DFT results

According to HSE06, a Si antisite on the C site paired with substitutional vanadium on the Si site in 4H-SiC (4H polytype, charge 0, spin 1/2, on the quasi-cubic site of C and the quasi-cubic site of Si, about C1 symmetry, nucleus: Si with 3 Si at 2.18 to 2.19 Å and 1 V at 2.28 Å, part of the defect, 2.28 Å from the atom with the most spin) (remark: the isotropic part lacks core polarization) has a ²⁹Si HFC Axx (principal value of smallest magnitude) of 47.1 MHz, a middle principal silicon-29 HFC value by magnitude of 47.7 MHz and a largest-magnitude principal value of the ²⁹Si hyperfine tensor of 50.6 MHz.

According to HSE06, Au at a substitutional site paired with the Fe interstitial (Au_Si–Feᵢ) in c-Si (charge +1, spin 1, about Cs symmetry, nucleus: Si with 4 Si at 2.34 to 2.40 Å and 1 Fe at 2.57 Å, 2.57 Å from the atom with the most spin) (remark: may be spin-contaminated; the isotropic part lacks core polarization) has a ²⁹Si HFC Axx (principal value of smallest magnitude) of -9.96 MHz, a middle principal silicon-29 HFC value by magnitude of -13.4 MHz and a largest-magnitude principal value of the ²⁹Si hyperfine tensor of -14.4 MHz.